{"formula": "pristine TiN(100) compared to amorphous Si3N4 bearing NH2 (4.3 nm⁻²) and NH (4.3 nm⁻²)", "case": "initial uptake of (2,4-dimethylpentadienyl)(ethylcyclopentadienyl)ruthenium after the inhibitor ethanol (100 Pa; a layer with a one-molecule gap in each cell wherever it stays), precursor gas at 10 Pa", "xc": "transition-state theory on optB88-vdW//r²SCAN+rVV10 (no better than guessing on published processes)", "remark": "r2SCAN+rVV10 missed its lab check on sticking probabilities; first steps on ideal surfaces, not a film's selectivity; one patch of a glass that a learned potential made; the slab has a lower form; this approach missed its lab check on selectivity; uptake on Si3N4 is rough; uptake on TiN(100) is rough", "log10 of the uptake rate on TiN(100) over that on Si3N4 (250 °C)": -26.6, "log10 of the uptake rate on TiN(100) over that on Si3N4 (350 °C)": -23.3}